Simulation summary

FePtPdNi5 in Amm2, orthorhombic, substitutional Au impurity at the Pt site (Au(Pt)), substitution level 1/4; DFT (PBEsol) (remark: doubtful: the average over energy may be far from the value at the Fermi level itself, and can even change the other way); spin polarization P close to the Fermi level -49.62 %
BaCuGa2 in Cmcm, (001) surface, 3.5 Å film; r²SCAN+D3(BJ)-ATM; surface energy per unit area 1.10 J/m²
HfZr3NbN5 in I4mm, tetragonal, neutral Nb-on-Hf antisite (Nb(Hf)), 50-atom host supercell; r2SCAN meta-GGA (remark: doubtful: the cells may differ in a second way, such as a distortion that only some of them made, so their differences needn't come from the stated change); mean outward displacement of first-shell atoms from the defect site 0.054 Å; max. displacement of host atoms 0.129 Å
LiCrCoIO6 in R3, rhombohedral; DFT (PBEsol) (remark: doubtful); largest local magnetic moment (spin contribution) 2.549 μ_B
B11 TiAu in P4/nmm, tetragonal, substitutional Y impurity at the Ti site (Y(Ti)), substitution level 1/16; DFT (PBEsol); ΔE_sub 0.61 eV
TiRuAl5 in P4/mmm, tetragonal, substitutional Co impurity at the Ru site (Co(Ru)), substitution level 1/4; DFT (PBEsol); electronic DOS in a window of about ±0.4 eV centered on the Fermi energy 0.431 states/eV per atom
Sr2PtI in P21/m, monoclinic, neutral I vacancy (V(I)), 32-atom host supercell; HSE06 hybrid DFT; electronic DOS in a window of about ±0.4 eV centered on the Fermi energy 0.361 states/eV per atom
Ba2MgAs2 in Cmc21, orthorhombic, substitutional Cs impurity at the Ba site (Cs(Ba)) (7-fold site), substitution level 1/12; HSE06 hybrid DFT (remark: doubtful: the k-mesh, or the interpolation on it, may be too coarse); calculated largest spacing between adjacent energy levels near the Fermi level 1.420 eV